Calculated properties

DFT (PBEsol) predicts that trigonal NiO₆SrTe [P312, No. 149] has a lowest ω_opt(Γ) (< 0 if imaginary) of 122.8 cm⁻¹.

SevenNet-l3i5 (machine-learned potential) predicts that rhombohedral Al₄Co₂Rh [R-3m, No. 166] (remark: without LO-TO splitting) has a highest optical phonon frequency at Γ of 346 cm⁻¹.

DFT (PBEsol) predicts that rhombohedral Al₂Bi₃GaH₃Rb₃ [R3, No. 146] (+2% [1-100] uniaxial strain) has a cell volume per atom of 28 Å³/atom.

WC gives hexagonal BaCuNiSi [P6₃mc, No. 186] a density of states within about 0.2 eV of the Fermi energy of 0.551 states/eV per atom.

TASK gives tetragonal SeTeZn₂ [I-42d, No. 122] a calculated bandgap of 2.6 eV. Experiment gives ZnSe0.5Te0.5 (alloy, F-43m) a band gap of 2.3 eV.

EAM (force field) predicts that cubic CuMo₆Pt [Pm-3, No. 200] (remark: without LO-TO splitting) has a highest optical phonon frequency at Γ of 346 cm⁻¹.

optB88-vdW gives cubic CuMn₃ [Pm-3m, No. 221] a net magnetization of 0.3 Bohr magnetons per atom.

DFT (PBEsol) predicts that tetragonal Ga₂SSi [I-42d, No. 122] has an orientationally averaged electronic relative permittivity εr,∞ of 12.07 and a directionally averaged long-wavelength refractive index of 3.474.

PET-OMat-S (machine-learned potential) gives tetragonal La₄S₃Sn [I4/mmm, No. 139] a Voigt–Reuss–Hill shear modulus of 34.36 GPa, an isotropic Young's modulus in the Voigt–Reuss–Hill (VRH) scheme of 87.86 GPa, a C11 of 151.3 GPa, a C12 of 20.57 GPa, a C13 of 21.43 GPa and a C33 of 166.0 GPa.

HSE06 hybrid DFT predicts that monoclinic S₂Si₃TeY₆ [C2/m, No. 12] has a calculated bandgap of 0.0 eV.

rSCAN gives cubic InIrMgZr [F-43m, No. 216] a calculated bandgap of 0.9 eV.

r2SCAN meta-GGA predicts that monoclinic I₄LiRb₂Tl [P2/m, No. 10] (remark: doubtful: two programs disagree under PBEsol) has a lowest ω_opt(Γ) (< 0 if imaginary) of -102.9 cm⁻¹.